DFT results

* SnHf3O2 (C2/m, #12): DFT-HSE06 heat of formation -1.52 eV per atom
* MoNb3C2N2 (P3m1, #156): WC heat of formation -0.80 eV per atom
* Hg2Mg3S4Te (Imm2, #44): TPSS (remark: doubtful: it includes the strain energy of another functional's geometry) heat of formation -0.85 eV per atom
* HfSe2 (Pnma, #62): optPBE-vdW heat of formation -1.11 eV per atom
* Al4Ni2TaTi (Pmm2, #25): DFT-HSE06 heat of formation -0.35 eV per atom
* Ag3Na3As2 (R-3m, #166): DFT-HSE06 heat of formation -0.33 eV per atom
* AuRbF6 (R-3, #148): DFT-HSE06 heat of formation -1.51 eV per atom
* TiMo2S8 (C2/m): r²SCAN+rVV10 heat of formation -0.61 eV per atom